DFT results

As measured, undoped SrTa2O6 (orthorhombic, Pnma) has a band gap of 4.4 eV. At the HSE06 level, the v_{Ta}^× defect in SrTa2O6 in P4/mmm, No. 123 (36-atom cell) (remark: doubtful) shows a calculated widest gap near the Fermi level of 2.699 eV.
At the SevenNet-0 (machine-learned potential) level, CrZn8 in I4/mmm, No. 139 shows a bulk modulus of 69 GPa.
At the WC level, Li2Ga2Se3S in C2 (remark: doubtful: it includes the strain energy of another functional's geometry) shows an energy of mixing from LiGaS2 and LiGaSe2 in the I-42d structure of 2.509 meV/atom.
According to r2SCAN+D3(BJ), the v_{Ti}^× defect (site 1 of 2) in Cu2Ti3O8 in C2/m, No. 12 (26-atom cell, from the pure elements) (remark: not the ground state; doubtful: it includes the strain energy of another functional's geometry) has a formation energy of 12.76 eV.
According to SCAN, Bi4S5Se(010) surface in C2/m, No. 12 (6.1 Å film) has an electron affinity of 4.68 eV.
At the LDA level, Mg2La3In4(001) surface in C2/m, No. 12 (17.2 Å film) (remark: doubtful: it includes the strain energy of another functional's geometry) shows a surface energy of 0.83 J/m².
According to HSE06, the (101) surface of Hg2SiTe4 in I-42m (5.6 Å film) has a calculated smallest direct gap of 2.313 eV.
According to GAM, the v_{Ni}^× defect (9-fold site) in Hf3Ni4Si2 in P31m, No. 157 (27-atom cell) has a density of states within about 0.4 eV of the Fermi level of 0.668 states/eV per atom.
At the HSEsol level, a freestanding sheet of WMoSeTe3 in Pmn2_1, No. 31 (2 layers) shows a calculated smallest direct gap of 1.250 eV.
At the HSE06 level, NbRh2Zn in I4/mmm, No. 139 shows a calculated band gap of 0.00 eV.
At the r2SCAN+D3(BJ) level, Bi6Te3S5 in Cm shows a formation energy of -0.29 eV per atom.
At the r2SCAN+SOC level, Cd2Hg2STe3 in R3m, No. 160 (remark: doubtful: it includes the strain energy of another functional's geometry) shows a formation energy of -0.38 eV per atom.
At the HSEsol level, CaMgAu2 in R-3m, No. 166 shows a calculated band gap of 0.00 eV.
Measurements on bulk Au4Al (P213) find a band gap of 0 eV (a metal, no gap). At the SCAN+rVV10 level, Au4Al(110) surface in I4/m, No. 87 (10.2 Å film) shows a calculated band gap of 0.00 eV.
At the HSE06 level, the (100) surface of InGaWO6 in P-421m (7.0 Å film) shows a mean distance to the nearest neighbour of 1.857 Å, a distance between the film's outermost nuclei of 6.996 Å and a shortest distance between two atoms of 1.776 Å.
According to r²SCAN, Sc2Au3Ag(110) surface in P4mm, No. 99 (9.9 Å film) has a density of states within about 0.2 eV of the Fermi level of 0.540 states/eV per atom.
At the HSE12s level, CsZnAs(010) surface in C2/m, No. 12 (4.2 Å film) shows an electron affinity of 2.60 eV.
According to r²SCAN, the Mo_{Cd} defect in stannite-type Cu2CdGeTe4 (1 in 5) (remark: doubtful: the moment doesn't fit the electron count, so bands are partly filled on this k-mesh) has a net spin moment of the cell of 1.5 μB and a largest spin moment on one atom of 1.119 μB.
According to PBEsol, PbF3 in Fm-3m, No. 225 has an electron effective mass of 0.42 electron masses.
At the PET-OMat-S (machine-learned potential) level, MoRu5Co in P3m1, No. 156 shows a formation energy of 0.07 eV per atom.
At the PBEsol level, the Mn_{Pd}^× defect in SrPdMnGe2 in I-4m2, No. 119 (25-atom cell, from the pure elements) (remark: doubtful: the cells may be in different spin or electronic states, so their differences needn't come from the stated change) shows a formation energy of 1.13 eV.
According to PBEsol, the (010) surface of InBiO4 in Cmmm (10.6 Å film) has an ionization energy of 7.35 eV.
At the HSE12 level, a (110) film of WIr (about 8 Å thick ({100} on the underlying cubic axes), with Pt for the outermost Ir) shows a density of states within about 0.2 eV of the Fermi level of 0.369 states/eV per atom.
At the HSE06 level, a (110)-cut slab of ZrPd2In (about 9 Å thick, with Mg for the outermost In) shows a density of states within about 0.2 eV of the Fermi level of 0.507 states/eV per atom.
At the HISS level, the (010) surface of La3Ga2Ge4 in C2/m (8.5 Å film) shows a calculated band gap of 0.00 eV.
According to BEEF-vdW, Sc6SbAs3S2 in P-1, No. 2 has a density of states within about 0.4 eV of the Fermi level of 0.357 states/eV per atom.
At the PBEsol level, the v_{Nb}^× defect (site 3 of 5) in TaNb5As2P4 in Cm, No. 8 (36-atom cell) shows a density of states within about 0.4 eV of the Fermi level of 0.430 states/eV per atom.
According to RPA@r2SCAN, HfNbRh6 in P4/mmm has an energy of mixing from NbRh3 and HfRh3 in the Pm-3m structure of -11.01 meV/atom.
At the PET-OMat-S+D3(BJ) (machine-learned potential) level, SrThCl6 in R-3, No. 148 shows a volume of 31.3 Å³ per atom.
At the r2SCAN+rVV10 level, Ni2AlP(010) surface in P2_1/c, No. 14 (10.9 Å film) (remark: doubtful: it includes the strain energy of another functional's geometry) shows a surface energy of 1.81 J/m².
At the SevenNet-l3i5 (machine-learned potential) level, a neutral F vacancy in a sheet of Sc2CF2 (35-atom cell, from the pure elements) shows a formation energy of 5.19 eV.
According to HSE06, a (010)-cut slab of ReFeP (about 8 Å thick, with Cr for the outermost Fe) has a density of states within about 0.2 eV of the Fermi level of 0.241 states/eV per atom, a spin polarisation near the Fermi level of 33.90 % and a largest spin moment on one atom of 3.374 μB.